First-principles data

According to transition-state theory on ωB97M-V//r²SCAN+rVV10, the reaction O-H* + HfCp(NMe2)3 → O-Hf(C5H5)(NMe2)2* + HNMe2 (HfCp(NMe2)3 = (cyclopentadienyl)tris(dimethylamido)hafnium) at a full inhibitor layer of 1,2,4-triazole (bound by triazole + OH* → C2H2N3* + H2O; 3.4 per nm²), less one molecule per cell, on amorphous SiO2 with 4.1×10¹⁴ OH/cm² (supercell area 1.45 nm², p_gas = 10 Pa) (remark: not checked against measurements; one patch of a glass that a learned potential made; the slab has a lower form; with estimated vibrations) has an Arrhenius activation energy for desorption of the gaseous product at 250 °C of 0.84 eV and a 250 °C desorption rate constant of the gaseous product, as log10(k/s⁻¹) of 11.0.